Task: estimate the RPBE//r2SCAN+rVV10 result for the reaction O-H* + Ta(NMe2)5 → O-Ta(NMe2)4* + HNMe2 (first ligand exchange) on hydroxylated m-HfO2(-111) (2.3 terminal OH, 2.3 bridging OH and 2.3 H2O per nm²) (cell cross-section 1.31 nm² parallel to the surface) (remark: not checked against measurements).
Answer: reactant adsorption energy (negative if bound) 0.88 eV, ΔE_rxn from the separated reactants to the separated products 0.63 eV, reaction energy from separated reactants to separated products, best site found 1.43 eV, E_rxn with the gaseous product still adsorbed, relative to the separated reactants 1.36 eV and desorption energy of the gaseous product -0.72 eV

Task: estimate the RPBE//r2SCAN+rVV10 result for the etch step (*O)SiF3 + FNO(g) → *ONO + SiF4(g) (FNO breaking the last Si-O back bond; once the site has reacted with 1 HF) on α-quartz SiO2(0001) with 9.7 geminal silanols per nm² (1.44 nm² cell) (remark: not checked against measurements).
Answer: E_ads of the reactant (negative if bound) 0.03 eV, ΔE (separated reactants → separated products) -0.20 eV, ΔE_rxn (separated reactants → separated products, best site found) -0.44 eV and energy of reaction from infinitely separated reactants to surface-bound products prior to desorption -0.08 eV

Task: estimate the rev-vdW-DF2//r2SCAN+rVV10 result for the reaction Al(CH3)3(g) + H* → Al(CH3)2* + CH4(g) (exchange with a surface group; the molecule's C atom bonds to the surface group's H atom, and the rest of the molecule stays on the surface) at a surface N atom on H-precovered InN(000-1) (three-quarters of the surface atoms H-terminated, A = 1.30 nm² per cell) (remark: not checked against measurements).
Answer: reactant adsorption energy (negative if bound) -2.11 eV, ΔE_rxn from the separated reactants to the separated products -1.12 eV, E_rxn with the gaseous product still adsorbed, relative to the separated reactants -1.29 eV and desorption energy of the gaseous product 0.17 eV

Q: What does RPBE//r2SCAN+rVV10 give for the etch step HCl(g) → Cl (held as an anion, near the surface but with no covalent bond to it) + H (on 1 OH), with the surface's O-H formed, and O-H parted (HCl splitting its H-Cl bond, starting over Al and O) on OH-covered amorphous Al2O3 (7.2 nm⁻²) (simulation cell with a 1.11 nm² cross-section parallel to the surface) (remark: not checked against measurements; one patch of a glass that a learned potential made; the surface is metastable, as it has a lower form)?
A: The reactant adsorption energy before reaction (negative means binding) is -0.09 eV and the ΔE from the separated reactants to the product is -0.51 eV.

Q: What does rev-vdW-DF2//r2SCAN+rVV10 give for the reaction PH3(g) + CH3* → PH2* + CH4(g) (exchange with a surface group; the molecule's H atom bonds to the surface group's C atom, and the rest of the molecule stays on the surface) at a surface In atom on otherwise adsorbate-free InAs(110) surface (neighbouring As atom carrying H, lateral cell area 1.57 nm²) (remark: not checked against measurements)?
A: The reactant adsorption energy (negative if bound) is -0.61 eV, the ΔE_rxn from the separated reactants to the separated products is -0.88 eV, the E_rxn with the gaseous product still adsorbed, relative to the separated reactants is -1.05 eV and the desorption energy of the gaseous product is 0.18 eV.

Q: What does r2SCAN+rVV10 give for the etch step (*Ge)3Ge(OCH3) + HF(g) → (*Ge)2GeF(OCH3) + *GeH (HF breaking the Ge-Ge back bond) on Ge(111) covered by 1 ML H (one per top Ge atom) (simulation cell with a 1.25 nm² cross-section parallel to the surface) (remark: not checked against measurements)?
A: The reactant adsorption energy before reaction (negative means binding) is -0.57 eV and the ΔE from the separated reactants to the product is 0.27 eV.

Q: What does RPBE//r2SCAN+rVV10 give for the ligand transfer F* + SiCl2(CH3)2 → Cl* + SiFCl(CH3)2, which hands Cl to a top Zr atom (originally bonded to 6 F) on a-ZrF4 (simulation cell with a 1.39 nm² cross-section parallel to the surface) (remark: not checked against measurements; one site of one small amorphous model)?
A: The reactant adsorption energy before reaction (negative means binding) is 0.48 eV, the ΔE_rxn (separated reactants → separated products) is -0.06 eV, the energy change from the separated reactants to the products as adsorbed, desorption not included is 0.36 eV and the product desorption energy is -0.42 eV.

Q: What does RPBE//r2SCAN+rVV10 give for the ligand transfer F* + SiF3Cl → Cl* + SiF4, which hands Cl to a top Zn atom (originally bonded to 4 F and 1 O) on fluorinated wurtzite ZnO(10-10) with 11.9 F/nm² (simulation cell with a 1.34 nm² cross-section parallel to the surface) (remark: not checked against measurements; the surface is metastable, as it has a lower form)?
A: The reactant adsorption energy before reaction (negative means binding) is 1.69 eV and the energy of the separated products relative to the separated reactants, in the most stable surface configuration found is -0.84 eV.

Q: What does ωB97M-V//r2SCAN+rVV10 give for the reaction N-SiH2Cl* + H → N-SiH2* + HCl (ligand's removal by a hydrogen atom; following N-H* + SiH2Cl2 → N-SiH2Cl* + HCl; the grafted Si is bonded to one NH of the surface) on β-Si3N4(0001) with 6.0 NH2 and 6.0 NH per nm² (1.50 nm² cell) (remark: not checked against measurements)?
A: The reactant adsorption energy (negative if bound) is 0.01 eV, the ΔE_rxn from the separated reactants to the separated products is 0.51 eV, the E_rxn with the gaseous product still adsorbed, relative to the separated reactants is 0.38 eV and the desorption energy of the gaseous product is 0.12 eV.

Q: What does r2SCAN+rVV10 give for the ligand transfer F* + Al(CH3)3 → CH3* + AlF(CH3)2, which hands CH3 to a top La atom (originally bonded to 9 F; already with 1 CH3 in place of as many F) on LaF3(0001) surface (simulation cell with a 1.33 nm² cross-section parallel to the surface) (remark: not checked against measurements)?
A: The reactant adsorption energy before reaction (negative means binding) is -1.54 eV and the energy change from the separated reactants to the products as adsorbed, desorption not included is -0.26 eV.

Q: What does HSE06-D3(BJ)//r2SCAN+rVV10 give for the reaction CCl4(g) → CCl3* + Cl* (dissociative adsorption; CCl3 goes to the P atom and Cl to the In atom) at two bonded surface atoms (bare In and bare P) on clean InP (111)A substrate with the (2×2) surface structure (cell cross-section 1.80 nm² parallel to the surface) (remark: not checked against measurements)?
A: The reactant adsorption energy (negative if bound) is -0.56 eV and the ΔE_rxn from the separated reactants to the product is -1.22 eV.

Q: What does HSE06-D3(BJ)//r2SCAN+rVV10 give for the etch step (*Si)2(*SiF)SiF + HF(g) → (*Si)2SiF2 + *SiHF (HF breaking the Si-Si dimer bond) on Si(100)-(2×1) slab fully F-capped at the dimers, one F per dimer atom (simulation cell with a 1.18 nm² cross-section parallel to the surface) (remark: not checked against measurements)?
A: The reactant adsorption energy before reaction (negative means binding) is -0.32 eV.

Q: What does HSE06-D3(BJ)//r2SCAN+rVV10 give for the ligand transfer F* + SiHCl(CH3)2 → H* + SiFCl(CH3)2, which hands H to a top Al atom (originally bonded to 6 F) on sixfold-coordinated site on the α-AlF3 (01-12) surface (simulation cell with a 1.92 nm² cross-section parallel to the surface) (remark: not checked against measurements)?
A: The reactant adsorption energy before reaction (negative means binding) is -1.04 eV, the ΔE_rxn (separated reactants → separated products) is 0.49 eV, the energy change from the separated reactants to the products as adsorbed, desorption not included is -0.90 eV and the product desorption energy is 1.39 eV.

Q: What does RPBE//r2SCAN+rVV10 give for the ligand transfer F* + SiBr4 → Br* + SiFBr3, which hands Br to a top In atom (originally bonded to 3 O and 3 F) on F-covered bixbyite In2O3(111) with 3.4 F atoms per nm² (simulation cell with a 1.78 nm² cross-section parallel to the surface) (remark: not checked against measurements; the reagent may bind far more strongly at the surface's O)?
A: The reactant adsorption energy before reaction (negative means binding) is 0.57 eV.

Task: estimate the HSE06-D3(BJ)//r2SCAN+rVV10 with a CCSD(T) cluster correction result for the etch step (*Ge)(*Si)GeF2 + HF(g) → (*Ge)GeF3 + *SiH (HF breaking the Ge-Si back bond; once the site has reacted with 1 F2) on Si0.5Ge0.5(100)-(2×1), with one F on each dimer atom (at the Ge that starts bonded to F at 1.72, F at 1.78, Si at 2.40 and Ge at 2.43 Å, whose 2.40 Å bond breaks, 1.22 nm² cell) (remark: not checked against measurements; one random arrangement of the alloy).
Answer: E_ads of the reactant (negative if bound) -0.43 eV and reaction energy ΔEr (product relative to isolated reactants) -0.14 eV

Q: What does RPBE//r2SCAN+rVV10 give for the reaction O-Zr(C5H5)(NMe2)2* + H2O → O-Zr(C5H5)(NMe2)(OH)* + HNMe2 (co-reactant's ligand exchange; following O-H* + ZrCp(NMe2)3 → O-Zr(C5H5)(NMe2)2* + HNMe2; the grafted Zr is bonded to one O of the surface; one surface proton has also moved) on a-Ta2O5 surface, OH coverage 4.7 nm⁻² (cell cross-section 1.27 nm² parallel to the surface) (remark: not checked against measurements; one patch of a glass that a learned potential made; the starting surface has a lower form)?
A: The reactant adsorption energy (negative if bound) is 0.00 eV and the reaction energy from separated reactants to separated products, best site found is -0.81 eV.

Q: What does HSE06-D3(BJ)//r2SCAN+rVV10 give for the ligand transfer F* + AlH(CH3)2 → H* + AlF(CH3)2, which hands H to a top Hf atom (originally bonded to 6 F) on HfF4(100) (1.52 nm² cell) (remark: not checked against measurements)?
A: The reactant adsorption energy before reaction (negative means binding) is -1.85 eV, the ΔE_rxn (separated reactants → separated products) is 0.41 eV, the energy change from the separated reactants to the products as adsorbed, desorption not included is -1.56 eV and the product desorption energy is 1.97 eV.

Q: What does rev-vdW-DF2//r2SCAN+rVV10 give for the etch step CH3Cl(g) → CH3 (on 3 Ti) + Cl (on 3 Ti) (CH3Cl breaking its C-Cl bond) on bare TiN(111) with Ti as the outermost layer (simulation cell with a 0.93 nm² cross-section parallel to the surface) (remark: not checked against measurements; its electronic state is in doubt; r2SCAN+rVV10's magnetism here may be an artefact)?
A: The reactant adsorption energy before reaction (negative means binding) is -0.67 eV and the ΔE from the separated reactants to the product is -4.61 eV.

Task: estimate the HSE06-D3(BJ)//r2SCAN+rVV10 result for the ligand transfer F* + Zn(C2H5)2 → C2H5* + ZnF(C2H5), which hands C2H5 to a top Li atom (originally bonded to 5 F) on LiF(100) surface (simulation cell with a 1.18 nm² cross-section parallel to the surface) (remark: not checked against measurements).
Answer: reactant adsorption energy before reaction (negative means binding) -0.72 eV and ΔE_rxn (separated reactants → separated products) 2.41 eV

Q: What does r2SCAN+rVV10 give for the reaction SiH2Cl2(g) → SiHCl2* + H* (dissociative adsorption; SiHCl2 goes to the Ge atom and H to the Ga atom) at the two atoms of one dimer (bare Ge and bare Ga) on clean Ge(001) 2×1 (cell cross-section 2.56 nm² parallel to the surface) (remark: not checked against measurements)?
A: The reactant adsorption energy (negative if bound) is -0.56 eV and the ΔE_rxn from the separated reactants to the product is -1.14 eV.

Task: estimate the rev-vdW-DF2//r2SCAN+rVV10 result for the ligand transfer F* + HCl → Cl* + HF, which hands Cl to a top Sc atom (originally bonded to 6 F) on ScF3 (100) facet at its site of sixfold coordination (simulation cell with a 1.62 nm² cross-section parallel to the surface) (remark: not checked against measurements).
Answer: reactant adsorption energy before reaction (negative means binding) -0.24 eV, ΔE_rxn (separated reactants → separated products) 0.21 eV, energy change from the separated reactants to the products as adsorbed, desorption not included -0.91 eV, product desorption energy 1.13 eV and energy of the separated products relative to the separated reactants, in the most stable surface configuration found 0.13 eV

Task: estimate the HSE06-D3(BJ)//r2SCAN+rVV10 result for the etch step PF3(g) → F (on 1 Ge) + PF2 (on 1 O) (PF3 breaking its P-F bond) on bare rutile GeO2(110) (1.07 nm² cell) (remark: not checked against measurements; sensitive to the slab's thickness).
Answer: E_ads of the reactant (negative if bound) -0.76 eV and reaction energy ΔEr (product relative to isolated reactants) -1.43 eV

Task: estimate the ωB97M-V//r2SCAN+rVV10 result for the reaction Si2H6(g) → SiH3* + SiH3* (dissociative adsorption; SiH3 goes to the Ga atom and SiH3 to the As atom) at a threefold atom at the trench's edge and the dimer atom that it bears (bare Ga and bare As) on clean β2(2×4)-reconstructed GaAs(001) (cell cross-section 2.55 nm² parallel to the surface) (remark: not checked against measurements).
Answer: reactant adsorption energy (negative if bound) -0.67 eV and ΔE_rxn from the separated reactants to the product -1.26 eV

Q: What does rev-vdW-DF2//r2SCAN+rVV10 give for the reaction O-H* + ZnEt2 → O-ZnEt* + C2H6 (first ligand exchange) on hydroxylated (0001) surface of hexagonal La2O3 with 10.0 OH groups per nm² (cell cross-section 1.20 nm² parallel to the surface) (remark: not checked against measurements)?
A: The reactant adsorption energy (negative if bound) is -0.83 eV, the ΔE_rxn from the separated reactants to the separated products is -1.41 eV, the E_rxn with the gaseous product still adsorbed, relative to the separated reactants is -1.70 eV and the desorption energy of the gaseous product is 0.29 eV.